{"formula": "otherwise H-covered Si(001)-2×1, with one Sb atom in the nearest like top site that isn't bonded to the site", "case": "reaction Cl* + H* → HCl(g) (recombinative desorption) at the two atoms of one dimer (Si-Cl and Si-H), no H on Sb, 2.36 nm² cell", "xc": "r2SCAN+rVV10", "remark": "the saddle may be that of another motion", "transition-state interatomic distance of the Cl–H bond made in the reaction [Å]": 1.29, "R(Si-H) in the transition-state geometry, bond broken [Å]": 3.79, "R(Si-Cl) in the transition-state geometry, bond broken [Å]": 2.92, "lower-bound estimate of the transition structure's imaginary frequency [cm⁻¹]": 138}
{"formula": "low-density a-InGaZnO4 (ρ = 5.24 g/cm³)", "case": "Ga atom (bonded to 4 O at 1.80 to 1.93 Å), pristine, quenched model 3", "xc": "LAK on r2SCAN geometries", "remark": "such values missed their lab check; a learned potential made the glass", "C_Q(⁷¹Ga) [MHz]": 19.2}
{"formula": "antimonselite (Sb2Se3)", "case": "C_Sb defect, at the 4c position, 5 × Se at ⟨d⟩ = 2.84 Å", "xc": "DD-RSH-CAM", "remark": "this method missed its lab check", "transition level ε(1+/0) measured from the VBM [eV]": 0.95, "transition level ε(1+/0) measured down from the CBM [eV]": 0.46, "transition level ε(0/1-) measured from the VBM [eV]": 1.25, "transition level ε(0/1-) measured down from the CBM [eV]": 0.16}
{"formula": "ordered Hf0.5Zr0.5O2", "sg": "No. 65", "case": "Al_i defect", "xc": "HSE06", "remark": "this charge state isn't settled", "shortest Al–O separation, defect charge +3 [Å]": 1.80, "shortest Al–O separation, defect charge +2 [Å]": 1.80, "shortest Al–O separation, defect charge 0 [Å]": 1.78}